Calculated properties

Ir2Sb in #225 was studied in GGA-PBE, where its volume equals 19 Å³ per atom.